Simulation summary

| compound | case | functional | mean coordination bond length ⟨Hf–O_lig⟩ [Å] | mean bond length from Hf to the ligand's OH [Å] | mean Hf–O(hydroxo) distance [Å] | ⟨r(Hf–OH2)⟩ [Å] | no. of H-bonds donated to outer H₂O | number of hydrogen bonds accepted from outer-sphere water molecules |
|---|---|---|---|---|---|---|---|---|
| [Hf(HO$_2$)$_2$(OH)$_2$(H$_2$O)$_2$](aq) | pentagonal bipyramidal, singlet, ligand bound by 2 O and 1 OH, protonated at O and coordinated O; ligand, in any protonation state: peroxide | B3LYP-D4/C-PCM with 12 explicit outer waters | 2.090 | 2.296 | 2.066 | 2.296 | 7 | 5 |